Calculations on Ag₂Se (silver selenide) [Pnma] with r2SCAN yield a bulk modulus of 63 GPa.
With r2SCAN, we obtain for HgCd₄S₅ [R3m] a bulk modulus of 60 GPa.
With r2SCAN, we obtain for Mn₃Cu [Cmcm] a bulk modulus of 92 GPa.
With r2SCAN+rVV10, we obtain for Cu₂Al₂Te₃S [C2] a bulk modulus of 65 GPa.